Simulation summary

We ran SevenNet-0 (machine-learned potential) on Ag4FCl3 (P4/mmm, #123) (ε_biax = -1% in the (110) plane) and found that its E_strain is 0.236 meV atom⁻¹ and its mean in-plane normal stress in the tension-positive convention is -0.188 GPa. We ran SevenNet-l3i5+D3(BJ) (machine-learned potential) on ordered In0.5Ga0.5Se (R3m, #160) (ε_biax = -2.4% in the (0001) plane) and found that its E_strain is 9.787 meV atom⁻¹ and its mean in-plane normal stress in the tension-positive convention is -2.522 GPa. We ran PET-OMat-S+D3(BJ) (machine-learned potential) on AlGaN2 (P4/mmm) (+1% uniaxial strain along [110], other dimensions held) and found that its E_strain is 1.058 meV atom⁻¹ and its σ (uniaxial, tension positive) is 3.731 GPa. When GaAlAs2 (Cm) (-0.75% uniaxial strain along [100]) is calculated with GFN1-xTB (tight binding), the E_strain is 0.386 meV atom⁻¹ and the σ (uniaxial, tension positive) is -0.714 GPa.